Calculations on PtCo2Fe9 [P4/mmm, no. 123] with EAM (force field) yield a lowest optical phonon at the zone centre (negative if imaginary) of 99.46 cm⁻¹.
Calculations on ordered SnS1.5Se0.5 [P3m1, no. 156] ((0001) in-plane biaxial strain of +1%) with r2SCAN+D3(BJ) yield a strain normal to the (0001) plane of -0.767 %.
With HSE06+BSE, we obtain for C6H5NO3 [P21/m, no. 11] (external pressure of 1 GPa) a binding energy of the lowest direct exciton of 1.811 eV and an energy of the lowest bright exciton of 2.638 eV.
Calculations on InAlPAs [Pmm2] (+3% uniaxial strain along [001]) with HSE06@PBE yield a theoretical band gap of 1.67 eV.
Calculations on Ga2Na2SeTe3 [Fmm2, no. 42] with LDA (remark: doubtful: the gap is so narrow that the bands may be inverted) yield a mean electron mass of 0.22 electron masses.
With r2SCAN, we obtain for Mo2VZrN4 [P3m1, no. 156] a density of states within about 0.2 eV of the Fermi level of 0.459 states/eV per atom.
Calculations on Sc3GeN [Pm-3m] with HSE12 yield a volume of 16.3 Å³ per atom.
Calculations on AlSCl [R3m, no. 160] (+1.6% strain applied along the [11-20] axis) with DD-r2SCANH yield a theoretical band gap of 5.95 eV.